DFT results

Compound; Symmetry; System; Functional; Remark; Result
lacunar spinel V4GaSe8; F-43m, No. 216; vanadium-site iron, doped with 6.25% iron; DFT (LDA); -; "density of electronic states g(E) within roughly 0.4 eV on either side of the Fermi level 0.688 states/eV per atom; electron spin polarization in an energy window around EF -3.57 %; total spin moment ms of the cell 3.624 Bohr magnetons; highest spin magnetic moment among all atomic sites 0.695 Bohr magnetons"
ScPd6Sn2; P-62m, No. 189; neutral scandium on the palladium site (13-fold site), 27-atom host supercell, chemical potentials taken from the elemental phases; hybrid DFT (HSE06); doubtful: it includes the strain energy of another functional's geometry; formation enthalpy -0.1 eV